Calculated properties

We ran DFT-r2SCAN on CrFe2PtN (P4/mmm) and found that its ratio of absorption cross-section to particle volume for a small sphere suspended in water at wavelengths of 400 to 700 nm is 16 μm²/μm³ and its ratio of absorption cross-section to particle volume for a small sphere suspended in water at wavelengths of 700 to 1350 nm is 4.4 μm²/μm³. We ran DFT-r2SCAN on Ni8Si2Sb (C2/m) and found that its ratio of absorption cross-section to particle volume for a small sphere suspended in water at wavelengths of 400 to 700 nm is 19 μm²/μm³ and its ratio of absorption cross-section to particle volume for a small sphere suspended in water at wavelengths of 700 to 1350 nm is 5.6 μm²/μm³. When NiPt3Ag2 (P-3m1) is calculated with DFT-r2SCAN, the ratio of absorption cross-section to particle volume for a small sphere suspended in water at wavelengths of 400 to 700 nm is 20 μm²/μm³ and the ratio of absorption cross-section to particle volume for a small sphere suspended in water at wavelengths of 700 to 1350 nm is 3.5 μm²/μm³. When Pd4PtZn3 (Pmmm) is calculated with DFT-r2SCAN, the ratio of absorption cross-section to particle volume for a small sphere suspended in water at wavelengths of 400 to 700 nm is 18 μm²/μm³ and the ratio of absorption cross-section to particle volume for a small sphere suspended in water at wavelengths of 700 to 1350 nm is 4.8 μm²/μm³. We ran DFT-r2SCAN on PdPt2Ag6 (C2/m) and found that its ratio of absorption cross-section to particle volume for a small sphere suspended in water at wavelengths of 400 to 700 nm is 20 μm²/μm³ and its ratio of absorption cross-section to particle volume for a small sphere suspended in water at wavelengths of 700 to 1350 nm is 6.1 μm²/μm³. We ran r2SCAN+rVV10 on Ba4Ge2Bi5 (P2/m) and found that its ratio of absorption cross-section to particle volume for a small sphere suspended in water at wavelengths of 400 to 700 nm is 15 μm²/μm³ and its ratio of absorption cross-section to particle volume for a small sphere suspended in water at wavelengths of 700 to 1350 nm is 7.5 μm²/μm³. When La2Mg7 (R-3m) is calculated with DFT-r2SCAN, the ratio of absorption cross-section to particle volume for a small sphere suspended in water at wavelengths of 400 to 700 nm is 20 μm²/μm³ and the ratio of absorption cross-section to particle volume for a small sphere suspended in water at wavelengths of 700 to 1350 nm is 4.5 μm²/μm³. We ran r2SCAN+rVV10 on La4As2Cl3 (P-3m1) and found that its ratio of absorption cross-section to particle volume for a small sphere suspended in water at wavelengths of 400 to 700 nm is 13 μm²/μm³ and its ratio of absorption cross-section to particle volume for a small sphere suspended in water at wavelengths of 700 to 1350 nm is 28 μm²/μm³. We ran DFT-r2SCAN on BaMgAg (P-62m) and found that its ratio of absorption cross-section to particle volume for a small sphere suspended in water at wavelengths of 400 to 700 nm is 35 μm²/μm³ and its ratio of absorption cross-section to particle volume for a small sphere suspended in water at wavelengths of 700 to 1350 nm is 6.5 μm²/μm³. When AgAl6 (R-3) is calculated with DFT-r2SCAN, the ratio of absorption cross-section to particle volume for a small sphere suspended in water at wavelengths of 400 to 700 nm is 4.7 μm²/μm³ and the ratio of absorption cross-section to particle volume for a small sphere suspended in water at wavelengths of 700 to 1350 nm is 1.2 μm²/μm³. We ran r2SCAN+rVV10 on LaCu2Sb2O4S2 (I4/mmm) and found that its ratio of absorption cross-section to particle volume for a small sphere suspended in water at wavelengths of 400 to 700 nm is 7.6 μm²/μm³ and its ratio of absorption cross-section to particle volume for a small sphere suspended in water at wavelengths of 700 to 1350 nm is 3.2 μm²/μm³. When LaMg2Pd4Al (R-3m) is calculated with DFT-r2SCAN, the ratio of absorption cross-section to particle volume for a small sphere suspended in water at wavelengths of 400 to 700 nm is 28 μm²/μm³ and the ratio of absorption cross-section to particle volume for a small sphere suspended in water at wavelengths of 700 to 1350 nm is 3.7 μm²/μm³.